Simulation summary

When the (011) surface of alpha-SnSe (Pnma, No. 62) is calculated with r2SCAN+rVV10, the surface energy per unit area is 0.4 J/m^2. When the (110) surface of Cu₃BS₄ (I4̄2m, No. 121) is calculated with DFT (r2SCAN), the surface energy per unit area is 0.5 J/m^2. We ran r2SCAN+rVV10 on the (001) surface of C₄S₂F₁₂ (P2₁/c, No. 14) and found that its surface energy per unit area is 0.1 J/m^2. We ran DFT (r2SCAN) on the (11-23) surface of Ti3O2 (R-3c) and found that its surface energy per unit area is 1.7 J/m^2. We ran DFT (r2SCAN) on the (210) surface of Ho3AlN (Pm-3m) and found that its surface energy per unit area is 1.6 J/m^2. When the (411) surface of Pt₈Cd (I4/mmm, No. 139) is calculated with DFT (r2SCAN), the surface energy per unit area is 1.7 J/m^2. We ran DFT (r2SCAN) on the (111) surface of Fe₃AlSi₂ (P4/mmm, No. 123) (spin polarization neglected) and found that its surface energy per unit area is 2.8 J/m^2. When the (121) surface of TbAl₄ (Imma, No. 74) is calculated with DFT (r2SCAN), the surface energy per unit area is 1.1 J/m^2. We ran r2SCAN+rVV10 on the (211) surface of ZrCu₄Ag (F4̄3m, No. 216) and found that its surface energy per unit area is 2.1 J/m^2. We ran r2SCAN+rVV10 on the (031) surface of Cu₂SnTe₂Se (Imm2, No. 44) and found that its surface energy per unit area is 0.5 J/m^2. When the (001) surface of fcc Ag is calculated with DFT (r2SCAN), the surface energy per unit area is 1.0 J/m^2. Measurements on Ag (Fm-3m) find a mean surface energy of 1.12 J/m² (polycrystal). We ran r2SCAN+rVV10 on the (111) surface of AgMnBr₄ (P2₁/c, No. 14) and found that its surface energy per unit area is 0.2 J/m^2. When the (11̄0) surface of Fe₁₉Si₁₂O₄₈ (P1̄, No. 2) is calculated with DFT (r2SCAN), the surface energy per unit area is 0.8 J/m^2. When the (104) surface of Rb₂AgIn₇ (P4mm, No. 99) is calculated with DFT (r2SCAN), the surface energy per unit area is 0.5 J/m^2. When the (010) surface of Hf₂Ni₃Rh₃ (Pmmm, No. 47) is calculated with DFT (r2SCAN), the surface energy per unit area is 2.5 J/m^2. We ran DFT (r2SCAN) on the (311) surface of Sc₂TiIr₅B₂ (P4/mbm, No. 127) (differently terminated) and found that its surface energy per unit area is 2.4 J/m^2. When the (011) surface of Hg₈Zn₃MoTe₁₂ (P1, No. 1) is calculated with r2SCAN+rVV10, the surface energy per unit area is 0.3 J/m^2. When the (112) surface of MgBeSn2As4 (I-4) is calculated with r2SCAN+rVV10 (remark: may be polar), the surface energy per unit area is 1.0 J/m^2. When the (100) surface of C15 HfFe2 (Fd-3m) is calculated with DFT (r2SCAN), the surface energy per unit area is 2.7 J/m^2. When the (112) surface of Sc(NH₃)Cl₃ (P1̄, No. 2) is calculated with DFT (r2SCAN), the surface energy per unit area is 0.1 J/m^2. We ran r2SCAN+rVV10 on the (120) surface of In₄Te₃ (Pnnm, No. 58) and found that its surface energy per unit area is 0.5 J/m^2. We ran DFT (r2SCAN) on the (011) surface of CaRh₂Si (Pnma, No. 62) and found that its surface energy per unit area is 1.3 J/m^2. When the (103) surface of Sc₄Pd₃Cu (P4/mmm, No. 123) is calculated with DFT (r2SCAN) (remark: perhaps lowered by a distortion), the surface energy per unit area is 1.4 J/m^2. When the (101̄) surface of Ag₈GaAl₂ (P2₁/m, No. 11) is calculated with DFT (r2SCAN), the surface energy per unit area is 0.9 J/m^2.